{"compound": "N-decorated O vacancy near the interface of amorphous Al2O3 on amorphous InGaZnO4", "system": "a-InGaZnO4 side of interface 2, d = 6.6 Å", "method": "DFT-r2SCAN", "remark": "one site in one model; a lower structure may be missing; the defect moves or rebonds away from this site; includes a wider rearrangement of the stack; an unsure charge correction; not checked against measurements", "N binding energy with EF at the valence band edge of a-InGaZnO4 (free-atom reference, positive = bound) [eV]": 6.08, "N binding energy with EF at midgap of a-InGaZnO4 (free-atom reference, positive = bound) [eV]": 3.82}
{"compound": "H-covered Si(110) with one adatom bound to each topmost Si", "system": "etch step (*Si)(*SiH)2SiI + HI(g) → (*Si)(*SiH)SiI2 + *SiH2 (HI breaking the Si-Si chain bond), computational cell spanning 1.25 nm² in the surface plane", "method": "HSE06-D3(BJ)//r2SCAN+rVV10 with a ωB97M-V cluster correction", "remark": "not checked against measurements", "energy change on adsorption of the intact reactant (negative if bound) [eV]": -0.23, "product energy minus the sum of the isolated reactant energies [eV]": 1.73}
{"compound": "reaction TiBr4* + H* → TiBr3* + HBr* on Al-terminated γ-TiAl(110) precovered with 8.8 H per nm²", "system": "1.37 nm² of surface per periodic cell", "method": "harmonic transition-state theory on RPBE//rev-vdW-DF2", "remark": "the layer rearranges into a higher form than its reference, and a lower one may exist; the path's real top is probably higher; only an estimate, as no saddle converged; may be too fast, as any rise to the separated fragments isn't counted", "lg(kf/s⁻¹) at 200 °C, site-normalised, unit coverages": -11.4, "lg(kf/s⁻¹) at 300 °C, site-normalised, unit coverages": -7.0, "lg(kf/s⁻¹) at 400 °C, site-normalised, unit coverages": -3.8}
{"compound": "cubic Al3InP4", "space_group": "No. 215", "system": "point defect Nb_{In}, alloy with an ordered atomic arrangement", "method": "DFT-HSE06", "remark": "less sure for a partly filled d or f shell; the host's gap may be too narrow", "trap level Et − Ev (2+/1+) [eV]": 0.30, "trap depth Ec − Et (2+/1+) [eV]": 2.10, "trap level Et − Ev (1+/0) [eV]": 0.92, "trap depth Ec − Et (1+/0) [eV]": 1.48}